Calculated properties

cubic LaAlO3 (space group Pm-3m), +3% biaxial strain in the (110) plane, other dimensions held by PBEsol -> mean nearest-neighbor separation 2.070 Å, minimum first-shell distance around La 2.667 Å, longest La bond length in the first coordination shell 2.747 Å
In3AlSb2As2 (space group C2), +1.6% biaxial strain in the (100) plane, other dimensions held by r²SCAN -> mean nearest-neighbor separation 2.624 Å, minimum first-shell distance around In 2.683 Å, longest In bond length in the first coordination shell 2.861 Å
In2PAs (space group Pmn2_1, No. 31) by HSE06 -> computed lowest direct bandgap 0.907 eV
gold(I) bromide (space group P4_2/ncm, No. 138), +1.6% (001) biaxial strain by PBE+D3(BJ) -> lattice strain perpendicular to the (001) planes -2.081 %
TiWSn4 (space group Fdd2, No. 43) by PBE -> V/N 22 A^3/atom
niobium iron antimonide half-Heusler by PBEsol -> V/N 17 A^3/atom
CrNi3 (space group R-3m, No. 166), -1.2% (0001) biaxial strain by PBE -> net magnetic moment μ 0.3 μ_B/atom
SiO2 (space group P6222), -1.5% biaxial strain in the (10-10) plane by PBE -> c-axis lattice parameter 5.504 Å, mass density 2.408 g cm⁻³, mean nearest-neighbor separation 1.617 Å, minimum first-shell distance around O 1.614 Å, longest O bond length in the first coordination shell 1.619 Å, lattice strain perpendicular to the (10-10) planes 1.511 % [expt.: unstrained SiO2 (high-quartz, P6422): a = 5.02, c = 5.48 Å (high-temperature form); unstrained SiO2 (β-quartz, P6222): density = 2533 kg/m³ (high-temperature phase)]
1T-platinum diselenide (space group P-3m1, No. 164), under an applied pressure of 2 GPa by PBE+D3(BJ) -> ab-plane ρ × λ 26.20 10⁻¹⁶ Ω m², (ρλ)_c 30.57 10⁻¹⁶ Ω m²
SiHfCN (space group Cm) by PBEsol -> V/N 11 A^3/atom
Li3AuO (space group Pm-3m, No. 221) by PBE -> ν_VRH 0.238, polycrystalline P-wave velocity 3.921 km s⁻¹, polycrystalline shear wave velocity 2.300 km s⁻¹, Debye temperature (elastic) 327.3 K
InGa2AlSb4 (space group Pmm2), -0.75% biaxial strain in the (100) plane by HSE06@PBE -> computed band gap E_g 0.9 eV
BaMnAu2 (space group P4/mmm, No. 123), -0.5% (110) biaxial strain by SevenNet-0 (machine-learned potential) -> V/N 24 A^3/atom
GeTiO4 (space group P21) by SevenNet-0 (machine-learned potential) -> V/N 21 A^3/atom
double perovskite Cs2NaBiI6, +1.5% (111) biaxial strain by r²SCAN -> strain energy 1.283 meV per atom, average of the two in-plane principal stresses (tension taken as positive) 0.301 GPa
hafnium nitride iodide, atomically thin sheet, ε_biax = +1% in plane by PBEsol -> electron affinity χ 4.1 eV
KTlBr2 (space group P-3m1, No. 164), keeping the KTlI2 lattice by GW (G0W0 from PBE) -> computed lowest direct bandgap 5.242 eV
CdAlS2Cl (space group P2/m, No. 10), keeping the CdScS2Cl lattice by WC -> conduction-band effective mass 0.18 m₀
Ga2PSb (space group P-4m2, No. 115) by PBEsol -> V/N 24 A^3/atom
Y2InAlN4 (space group P2/m, No. 10) by LDA -> directionally averaged hole effective mass (harmonic mean) 0.793 m₀
InVTe4 (space group P-6m2), spins ferromagnetic by LDA (remark: doubtful) -> E_form -0.1 eV per atom
wolframite-type scandium tantalate (space group P2/c, No. 13), uniaxial strain ε = +1.5% along [001] by r²SCAN -> computed band gap E_g 4.5 eV
MoNi (space group P-6m2, No. 187) by PET-OMat-S (machine-learned potential) (remark: doubtful: the cell is unstable against strain in DFT) -> elastic stiffness constant C11 236.9 GPa, elastic stiffness constant C12 259.6 GPa, elastic stiffness constant C13 167.6 GPa, elastic stiffness constant C33 344.8 GPa, elastic stiffness constant C44 89.22 GPa
In2GaSe3, atomically thin sheet, uniaxial Δa/a_0 = -1%, with a the shortest lattice vector by PBEsol -> electron affinity χ 4.2 eV